Simulation summary

Calculations on a slab model of the monoclinic HfO2 (001) surface (P21/c, free-standing, 6 cation layers) (2 NH3 adsorbed on each surface per 26 Å² cell) with HSE06 on r²SCAN+rVV10 geometries (remark: not checked against measurements; sensitive to the arrangement of H) yield a magnitude of the difference between its faces' vacuum levels of 0.00 eV and a change in ionisation energy from the bare film (from the bulk band edge, mean of both faces) of -3.29 eV. With r²SCAN on r²SCAN+rVV10 geometries, we obtain for a freestanding (100)-oriented ZrO2 thin film 2 cation layers thick, cut from the ferroelectric orthorhombic Pca2_1 phase (polar axis along c, 2 H2O adsorbed on each surface per 26 Å² cell) (remark: not checked against measurements; sensitive to the arrangement of H) a magnitude of the difference between its faces' vacuum levels of 0.00 eV.